First-principles data

- Mo((CH3)3CN)2(N(CH3)2)2 adsorbed on Mo(321) precovered with 5.4 Si per nm², 1.67 nm² cell: rev-vdW-DF2 longest intra-adsorbate C-N bond length 1.51 Å